Calculations on TaNbAsP (Imm2) with PET-OMAD-S (machine-learned potential) yield a compression modulus of 180 GPa.
Calculations on the (110) surface plane of CeHfN2 (P4/mmm, no. 123) (d_slab = 7.1 Å) with GGA-PBEsol (remark: doubtful) yield an average DOS within approximately ±0.2 eV of the Fermi level of 0.669 states/eV per atom.
Calculations on Mg substituting for Sr in calcite-type SrCO3 (R-3c) (1 in 8) with HSE06@PBE yield a calculated max. energy gap near EF of 6.325 eV and a calculated HOMO-LUMO gap of 6.325 eV.
Measurements on undoped BInO3 (calcite type, R-3c) find a band gap of 5.3 eV (powder). With r2SCAN meta-GGA, we obtain for the point defect V_O (q = 0) in calcite-type BInO3 (supercell size: 40 atoms) a calculated max. energy gap near EF of 2.718 eV and a calculated HOMO-LUMO gap of 2.718 eV.
Calculations on a sheet of BiSbTeSe2 with PET-OMat-S (machine-learned potential) yield a ΔE_mix vs. isostructural 2D BiSbTe3 and 2D BiSbSe3 of 12.38 meV atom⁻¹.
With HSE06@PBE, we obtain for the (11-20) surface plane of AlInSb2 (R3m, no. 160) (d_slab = 9.1 Å) a calculated minimum direct band gap of 1.485 eV.
Calculations on a neutral Ba vacancy in matlockite-type BaFCl (P4/nmm) (24-atom cell) with GGA-PBEsol yield a net magnetic moment of the simulation cell (spin only) of 2 μB and a maximum local spin moment of 0.140 μB.
Calculations on the (110) surface of PtNiAl2 (Pmmm) (4.2 Å film) with GGA-PBEsol (remark: doubtful) yield an average DOS within approximately ±0.2 eV of the Fermi level of 0.592 states/eV per atom.